crystal, symmetry, system, functional, work function φ [eV]
NbNiAl2, I-4m2, "(100) surface plane, 5.7 Å thin film", DFT (PBEsol), 4.27
PtSi, -, "(010) film, about 7 Å thick", DFT (LDA), 5.04